Calculated properties

DD-r²SCANH with spin-orbit coupling gives rutile SnO₂ (P4₂/mnm) a calculated electronic band gap of 3.97 eV. When it is measured, the band gap is 3.5 eV (approximate).

DFT-HSE06 gives double perovskite Sr₂CoTeO₆ a calculated electronic band gap of 3.43 eV.

evGW0 gives Sn₂O₃ (R-3) a calculated electronic band gap of 4.11 eV.

r²SCAN+rVV10 gives Sr2Mg3Al (P63/mmc) a calculated electronic band gap of 0.00 eV.